DFT results

Formula	Space group	Method	Result
Al<sub>2</sub>AsPSe<sub>8</sub>	C2	rVV10	density ρ 4.074 g/cm^3; average nearest-neighbour interatomic distance 2.354 Å; lattice parameter a 7.963 Å; cell parameter along the b axis 10.02 Å; c-axis lattice parameter 8.091 Å; angle between the a and c axes of the conventional cell 91.90 deg
SrLaAgS<sub>3</sub>	C2/m	r2SCAN	average volume per atom 25.2 Å³ per atom
Cs<sub>2</sub>KRhF<sub>6</sub>	Fm-3m	r2SCAN	average volume per atom 18.6 Å³ per atom
CaY2P	R-3m	PBEsol	Θ<sub>D</sub> (elastic) 246.0 K